Calculated properties

hydroxylated α-Al2O3(0001) (15.3 bridging OH/nm²), Si atom (in C4H12NSi; bonded to 2 H and N, and to O of the surface) of the adsorbed product of the step O-H* + SiH2(NHtBu)2 → O-SiH2(NHtBu)* + tBuNH2, surface concentration Γ = 0.73 nm⁻² | HSE06 ΔSCF on r2SCAN+rVV10 geometries (remark: not checked against measurements; the product may have lower forms) | core-level Si 2p3/2 binding-energy shift (relative to Si bonded to 2 H and 2 N in gaseous SiH2(NHtBu)2): -0.72 eV
Ru in place of one Si atom in the top plane of the Ru/Si-terminated CsCl-type RuSi(110) surface | r2SCAN+rVV10 on rescaled rev-vdW-DF2 geometries (remark: the same calculation in rev-vdW-DF2 missed its lab check on pure metals) | substitution energy (Ru taken from solid Ru, Si returned to solid Si): 2.61 eV | segregation energy (from the like site 4.2 Å deep, negative if this site is favored): -0.48 eV
isolated neutral Cs–Au diatomic system, lowest electronic state obtained, classical binary collision, repulsive part of the potential only, energy in the centre-of-mass frame | scalar-relativistic MP2 (remark: not checked against measurements; less sure, as one determinant describes the pair poorly) | momentum-transfer cross section (at 1000 eV): 2.32 Å² | momentum-transfer cross section (at 3000 eV): 1.29 Å²
NH2NH(a) → NHNH(a) + H(a) on the Mo(111) facet | r2SCAN+rVV10//rev-vdW-DF2 (remark: the same calculation in rev-vdW-DF2 missed its lab check) | activation barrier from the adsorbed reactant: 0.88 eV
rutile O2Ti, Zn interstitial | r2SCAN | Bader charge of the Zn atom (defect charge +2): 1.32 e
amorphous oxide with a metal composition of In:Ga:Zn = 3:2:1, O atom (bonded to 3 In and 1 Ga; 2.77 Å from the defect) at an O vacancy holding one H (charge +1; as H on metal; the missing O was bonded to 3 In and 1 Ga; nearest metals Ga at 2.1 Å, In at 2.2 Å, In at 2.3 Å, In at 2.6 Å and Zn at 3.6 Å) | r2SCAN (remark: such values missed their lab check; a learned potential made the glass; the sign means little, as η is near 1) | quadrupole coupling C_Q of ¹⁷O: 1.87 MHz | field-gradient asymmetry η: 0.90
gas-phase reaction Zn(hmds)2 → Zn(hmds) + hmds, hmds: bis(trimethylsilyl)amido | r2SCAN-D4//PBE0-D3(BJ) (remark: not checked against measurements) | bond dissociation enthalpy at 298 K: 382.3 kJ/mol
wurtzite GaN with Gd on 16.7% of the cation sites, (0001) film at -2% biaxial strain, one quasi-random Ga40Gd8N48 cell | PBEsol (remark: not checked against measurements) | electromechanical coupling kt²: 1.6 %